Calculated properties

TaNaOH₃ (P-1, no. 2) by r²SCAN -> density of states within about 0.4 eV of the Fermi level 0.100 states/eV per atom
Al₂CoIr (P4/mmm, no. 123), +2.4% uniaxial strain along [001] by GGA-PBE -> density of states within about 0.2 eV of the Fermi level 0.329 states/eV per atom, mean Fermi velocity 4.068 10⁵ m/s, spin polarisation near the Fermi level 41.52 %, largest spin moment on one atom 0.341 μB
AlTaN2O (C2/m) by MACE-MPA-0 (machine-learned potential) -> volume 12.0 Å³ per atom
SiGe₃ (P3m1, no. 156), -0.75% biaxial strain in the (0001) plane by LDA -> energy relative to the unstrained cell 1.501 meV/atom, mean in-plane stress, positive in tension -1.519 GPa